Within r2SCAN, Pd3VS4 (P-43m) is found to have a plasma frequency of 2.62 eV, a rms Fermi velocity of 2.05 ×10⁵ m/s and a resistivity times mean free path of 18.2 ×10⁻¹⁶ Ω m².

V2Ru5Ir (#38) was studied in r2SCAN, where its energy of formation equals -0.21 eV/atom.

ZrTiSb (#62) was studied in r2SCAN, where its nearest neighbours (Ti–Sb) equals 2.77 Å and its nearest neighbours (Zr–Sb) equals 2.93 Å.

Within r2SCAN, Sc2TiPd9 (#123) is found to have an energy of formation of -0.81 eV/atom.

Within r2SCAN+U+rVV10, Tl2TiCl5 (#47) is found to have a nearest neighbours (Ti–Cl) of 2.41 Å and a nearest neighbours (Tl–Cl) of 3.43 Å.

Within r2SCAN, La2Pd3GaSi4 (#115) is found to have a field gradient Vzz (La) of 5.54 ×10²¹ V/m², a field gradient's asymmetry (La) of 0.83, a quadrupole coupling size (La) of 27.6 MHz, a highest NQR line (La) of 5.48 MHz, a field gradient Vzz (Ga) of -5.61 ×10²¹ V/m² and a field gradient's asymmetry (Ga) of 0.00.

Within HSE06, Na2Cu2(P2O7)F2 (C2/c) is found to have a calculated least direct gap of 4.47 eV.

CmBrCl2 (Pm) was studied in r2SCAN+rVV10, where its nearest neighbours (Cm–Cl) equals 2.85 Å and its nearest neighbours (Cm–Br) equals 2.98 Å.